Compound; System; Method; Remark; Result
HfO2 in the tetragonal P42/nmc phase; clamped to the polar phase's (101) plane at +1% biaxial strain, in its own lowest orientation; r2SCAN+rVV10; -; "average volume per cation 33.17 Å³; mean biaxial stress (tension positive) 1.7 GPa"
gallium zinc oxide (amorphous, 5 Ga per 1 Zn); "O atom (neighbours Ga at 1.85 Å (which has 4 O), Zn at 1.88 Å (4 O), Zn at 1.91 Å (5 O); 5.19 Å from the defect) at an O vacancy holding one H (charge 0; as H on metal; the missing O was bonded to 3 Ga; nearest metals Ga at 1.8 Å, Ga at 1.9 Å, Ga at 2.3 Å, Ga at 2.9 Å and Ga at 3.3 Å)"; HSE06 on r2SCAN geometries; "not checked against measurements; a learned potential made the glass; this form is never the stable one in HSE06"; "A_iso(¹⁷O) -74.0 MHz; smallest-magnitude principal value of the ¹⁷O hyperfine tensor -59.0 MHz; ¹⁷O HFC tensor principal value of intermediate magnitude -60.0 MHz; largest-magnitude principal value of the ¹⁷O hyperfine tensor -104 MHz"
layer of atomically adsorbed iodine on the (110) face of tetragonal MoSi2 terminated by molybdenum and silicon; 1.25 nm² cell; r2SCAN+rVV10//rev-vdW-DF2; not checked against measurements; "average formation energy per adsorbate with respect to I2 gas, 0.8 adsorbates/nm² -1.86 eV; average formation energy per adsorbate with respect to I2 gas, 1.6 adsorbates/nm² -1.85 eV; average formation energy per adsorbate with respect to I2 gas, 2.4 adsorbates/nm² -1.84 eV; average formation energy per adsorbate with respect to I2 gas, 3.2 adsorbates/nm² -1.85 eV; average formation energy per adsorbate with respect to I2 gas, 4.0 adsorbates/nm² -1.85 eV; average formation energy per adsorbate with respect to I2 gas, 4.8 adsorbates/nm² -1.85 eV"
reaction MoO2F2(g) + 1/2 chd(g) → Mo(s) + 1/3 C6H6(g) + CO2(g) + 2 HF(g); chd: 1,3-cyclohexadiene; optB88-vdW//rev-vdW-DF2; this method missed its lab check, putting depositions too far uphill; "reaction energy (electronic) 1.50 eV; reaction Gibbs energy at 200 °C with all gaseous species at partial pressures of 1 bar 0.37 eV; reaction Gibbs energy at 300 °C with all gaseous species at partial pressures of 1 bar 0.15 eV; reaction Gibbs energy at 400 °C with all gaseous species at partial pressures of 1 bar -0.08 eV"